Calculated properties

Within r2SCAN + SOC + Boltzmann transport with a constant mean free path, Ru2YP2 (I4/mmm) (relaxed using the r2SCAN functional) (remark: the same calculation in r2SCAN missed its lab check) is found to have an apparent Hall density at T = 295 K based on the magnitude of the average R_H of 1.47 ×10²² cm⁻³ and a ratio of Hall mobility to mean free path (in nm) at 295 K of 2.64 cm2/V·s.
Within r2SCAN+rVV10, one lithium atom on a suspended hexagonal BN single layer with one nitrogen monovacancy (remark: this method missed its lab check) is found to have a binding energy at the global-minimum site with respect to the free atom, positive if bound of 1.46 eV, an energy at the penetration transition state, referenced to the free atom of 1.51 eV, a relative energy of the deepest site (zero: Li atom in its bulk) of 0.16 eV, a saddle-point energy for Li permeation through the sheet, relative to bulk Li of 3.13 eV, an energy relative to an adatom on the pristine sheet at its deepest site of -1.32 eV and a relative energy of the pass-through transition state (zero: adatom on pristine sheet) of 1.65 eV.
the bond scission of adsorbed CH2CHO that gives CHCHO* and H* on copper (111) was studied in RPBE//rev-vdW-DF2 (remark: not checked against measurements), where its reaction energy with each species adsorbed separately equals 0.37 eV.
a parallel bilayer of BN midway between Ab Bc and Ab Ca stacking (site letters run upward through the stack, cations lowercase and anions uppercase) was studied in optB86b-vdW (remark: not checked against measurements; sensitive to the choice of valence shells), where its energy relative to Ab Bc stacking equals 4.41 meV per unit cell and its spacing of the atomic planes bounding the van der Waals gap equals 3.305 Å.
Within r2SCAN+rVV10 with HSE06 band edges, iron in an interstitial position (Fe_i) in zinc-blende indium antimonide (remark: a lower state may be missing; a charge may not be stable; a further charge may be stable; this method missed its lab check) is found to have a maximum stable charge state, q_max of 2 e.
a neutral Xe atom interacting with a neutral Tl atom in vacuum (lowest electronic state found, positive when Tl carries the partial positive charge) was studied in scalar-relativistic r2SCAN, where its permanent dipole moment (PDM) at R = 0.9 Å equals -1.21 D, its permanent dipole moment (PDM) at R = 1 Å equals -1.42 D, its permanent dipole moment (PDM) at R = 1.1 Å equals -2.84 D, its permanent dipole moment (PDM) at R = 1.2 Å equals -3.44 D, its permanent dipole moment (PDM) at R = 1.3 Å equals -3.73 D and its permanent dipole moment (PDM) at R = 1.4 Å equals -3.92 D.
Within ωB97M(2)//PBE0-D3(BJ), the gas-phase reaction BiH2(OiPr) → BiH3 + Me2CO (remark: not checked against measurements) is found to have a reaction enthalpy at 298 K of 44.2 kJ/mol.
wurtzite ZnO(0001), hydroxylated (5.6 bridging OH nm⁻²), after HCl uptake of 3.7 nm⁻² (1.08 nm² surface cell) was studied in r2SCAN+rVV10 (remark: a rebuilt layer, which a real surface needn't reach; from a provisional projection; the polar slab has an unscreened field), where its pre-modification mean ICOHP of the back bonds to O that survive, at surface Zn that becomes bonded to 1 added Cl equals -1.96 eV and its final-state average ICOHP of the unbroken back bonds to O of surface Zn atoms having 1 added Cl neighbors equals -1.93 eV.
A Ga atom (bonded to 4 O; 3.51 Å from the defect) at an O vacancy holding one H (charge -1; as H on metal; the missing O was bonded to 2 In, 1 Ga and 1 Zn; nearest metals In at 1.6 Å, In at 2.0 Å, Zn at 2.2 Å, Ga at 3.3 Å and Ga at 3.4 Å) in amorphous InGaZnO4 was studied in DFT (r2SCAN) (remark: not checked against measurements; a learned potential made the glass; metals trap two of the electrons, and in HSE06 such forms are almost never as stable as charge +1; without the cell's charged background, about 0.2 eV higher per unit of positive charge; with the core hole its sign may differ), where its initial-state ΔBE(Ga 1s) vs. the Ga mean in the defect-free film equals -0.26 eV and its defect-induced initial-state shift in the Ga 1s binding energy of the same atom equals 0.03 eV.
Within rev-vdW-DF2 on r2SCAN+rVV10 geometries, lone lithium adatom on suspended monolayer 1H-WSe2 with one W vacancy and its entire first Se coordination shell of six atoms also vacant (remark: not checked against measurements; the empty opening is metastable; leaving the opening costs more) is found to have a trans-sheet penetration energy barrier measured from the as-landed position of 0.13 eV.
gaseous As(O)H2 (name: dihydridooxoarsenic) was studied in ωB97M-V//ωB97X-D3(BJ) (remark: spin-contaminated), where its O 2p component of the MO emptied upon vertical ionization equals 73 %, its As 4p component of the MO emptied upon vertical ionization equals 14 %, its H 1s component of the MO emptied upon vertical ionization equals 7 %, its As 4s component of the MO emptied upon vertical ionization equals 5 % and its root-mean-square radius of the orbital emptied on vertical ionisation equals 1.4 Å.
interstitial O near the a-SiO2/a-InGaZnO4 interface (1.6 Å deep in the amorphous SiO2 measured from interface #2, number of bonds: 2 to O for charge +2 e, 2 to Si for charge -2 e) was studied in DFT (r2SCAN) (remark: one site in one model; the defect moves or rebonds away from this site; not converged with the cell's size; the same calculation in HSE06 missed its lab check), where its effective correlation energy U_eff at charge state -1 equals -0.28 eV.
Within hybrid DFT (HSE06), BeIr5Mg2B2 (P4/mbm) (relaxed using the r2SCAN functional) is found to have a product of bulk resistivity and electron mean free path for current along a, with constant mean free path of 22.0 ×10⁻¹⁶ Ω m², a ρ₀λ product along c (constant mean free path approximation) of 6.94 ×10⁻¹⁶ Ω m² and a ρ_0λ from the directionally averaged conductivity in the constant-mean-free-path approximation of 12.8 ×10⁻¹⁶ Ω m².
Within r2SCAN+rVV10//rev-vdW-DF2, the reaction Ni(CH2CHCH2)Cp(g) + 5 Al(CH3)3(g) → NiAl3(s) + 2 AlCp(g) + 13/2 C2H2(g) + 16 H2(g) (remark: this method missed its lab check, putting depositions too far uphill) is found to have an E_elec(products) − E_elec(reactants) of 23.97 eV, a Gibbs free energy of reaction at 200 °C and 1 bar partial pressure of each gas of 11.20 eV, a Gibbs free energy of reaction at 300 °C and 1 bar partial pressure of each gas of 9.16 eV and a Gibbs free energy of reaction at 400 °C and 1 bar partial pressure of each gas of 7.09 eV.
the conversion of Mo(C6H6)2(g) + 2 SiCl4(g) + 4 H2(g) into MoSi2(s) + 2 C6H6(g) + 8 HCl(g) was studied in CCSD(T) with measured sublimation enthalpies and rev-vdW-DF2's formation energy of the solid, where its reaction enthalpy ΔH at T = 298 K equals 2.65 eV.
Within optB88-vdW//rev-vdW-DF2, the bond scission of adsorbed Al(CH3)F that gives Al(CH3)* and F* on molybdenum (111) (remark: this method puts whole depositions too far uphill) is found to have a reaction energy with each species adsorbed separately of 0.39 eV.